DFT results

- cubic BaZrO3 (110)/orthorhombic LaInO3 (001): r²SCAN+rVV10 with HSE06 band edges valence offset (film less substrate) -0.440 eV, conduction offset (film less substrate) -0.111 eV
- I4/mmm BaO2(110) on P-6m2 GaSe(0001), fit 2: r²SCAN+rVV10 with HSE06 band edges valence offset (film less substrate) 0.449 eV, conduction offset (film less substrate) 2.53 eV
- rhombohedral GeSb2Te4 (0001)/cubic MgSe (100): r²SCAN+rVV10 with HSE06 band edges valence offset (film less substrate) 0.710 eV, conduction offset (film less substrate) -1.60 eV
- rhombohedral CuAlO2 (01-12)/cubic BAs (110): r²SCAN+rVV10 with HSE06 band edges valence offset (film less substrate) -1.28 eV, conduction offset (film less substrate) 0.467 eV
- L-Mg2NF (101)/tetragonal AgInS2 (110): r²SCAN+rVV10 with HSE06 band edges valence offset (film less substrate) -0.626 eV, conduction offset (film less substrate) 1.59 eV
- hexagonal MnTe (10-12)/wurtz-stannite Cu2MgSiS4 (110): r²SCAN+rVV10 with HSE06 band edges valence offset (film less substrate) 0.963 eV, conduction offset (film less substrate) -1.08 eV
- monoclinic HfSe3 (101)/stannite Cu2CdGeTe4 (103): r²SCAN+rVV10 with HSE06 band edges valence offset (film less substrate) -0.406 eV, conduction offset (film less substrate) -0.104 eV
- cubic La2O3 (110)/rhombohedral BaTiO3 (11-20): r²SCAN+rVV10 with HSE06 band edges valence offset (film less substrate) 0.338 eV, conduction offset (film less substrate) 1.58 eV
- hexagonal WSe2 (0001)/hexagonal MoSe2 (0001), lattice match 2: r²SCAN+rVV10 with HSE06 band edges valence offset (film less substrate) 0.235 eV, conduction offset (film less substrate) 0.249 eV; vs lab value: the interface of WSe2 with MoSe2: valence band offset = 0.3 eV (in size, atomically thin van der Waals heterostructure, submicrometer ARPES)
- orthorhombic K2Se3 (010)/orthorhombic Bi2TeO6 (010): r²SCAN+rVV10 with HSE06 band edges valence offset (film less substrate) 1.44 eV, conduction offset (film less substrate) -0.0448 eV
- orthorhombic SrV2O6 (100)/rhombohedral Bi2Se3 (0001): r²SCAN+rVV10 with HSE06 band edges valence offset (film less substrate) -3.65 eV, conduction offset (film less substrate) 0.333 eV
- fluorite CaF2 (110)/cubic AlP (110): r²SCAN+rVV10 with HSE06 band edges valence offset (film less substrate) -5.64 eV, conduction offset (film less substrate) 1.58 eV